First-principles data

Crystal	Space group	Functional	Result
rhombohedral RuCdBa₃O₆	R3̄c	DFT (r2SCAN)	C11 164 GPa; C12 79.9 GPa; C13 62.2 GPa; C33 201 GPa; C44 30.8 GPa; C14 -4.0 GPa
FeZnAg₂F₇ weberite	-	r2SCAN+U	linear pressure coefficient of E_g -42.2 meV/GPa; theoretical V(dE_g/dV) 3.45 eV; theoretical volume deformation potential of the minimum direct band gap 3.46 eV; relative change in magnetic moment per unit volumetric strain, (dM/M)/(dV/V) 0.02; bulk modulus of elasticity 81.7 GPa
monoclinic Co₅Ge₃	C2/c	DFT (r2SCAN)	average Co Bader charge -0.03 e; average Ge Bader charge 0.05 e
orthorhombic ZnCs₂Cl₄	Pnma	r2SCAN+rVV10	hole effective mass along [010] 0.73 m_0; hole effective mass along the a axis 10 m_0; hole effective mass along c 10 m_0
tetragonal CoMgLa₂Sb	P4/mmm	r2SCAN+rVV10	ρλ product along the least favorable axis 27.8 ×10⁻¹⁶ Ω m²
cubic ZnPtCoZr	F4̄3m	DFT (r2SCAN)	spectral reflectance R(λ) at 450 nm 46 %; spectral reflectance R(λ) at 550 nm 49 %; spectral reflectance R(λ) at 633 nm 48 %; spectral reflectance R(λ) at 650 nm 48 %
rhombohedral ScLa₃Ba₃Te₈	R3̄m	hybrid DFT (HSE06)	theoretical E_gap 0.00 eV
rhombohedral Nb₂O₃	R3̄	DFT (r2SCAN)	C11 250 GPa; C12 118 GPa; C13 103 GPa; C33 244 GPa; C44 86.6 GPa; C14 23.6 GPa